DFT results

PBEsol gives MgBe5S4Te2 (No. 156) a K_0 of 72 GPa.